Simulation summary

Formula; Case; Method; Remark; Result
lutetium–lead neutral-atom pair in isolation; collision: head-on, energy: CM frame, electronic state: lowest found; scalar-relativistic PBE0; not checked against measurements; "classical turning point at 300 eV 1.021 angstrom; classical turning point at 1000 eV 0.776 angstrom; classical turning point at 3000 eV 0.587 angstrom"
osmium–thallium neutral-atom pair in isolation; collision: head-on, energy: CM frame, electronic state: lowest found; scalar-relativistic ωB97M-V; "not checked against measurements; lacks spin-orbit coupling, which matters here"; "classical turning point at 1 eV 2.124 angstrom; classical turning point at 3 eV 2.015 angstrom; classical turning point at 10 eV 1.820 angstrom; classical turning point at 30 eV 1.577 angstrom; classical turning point at 100 eV 1.289 angstrom"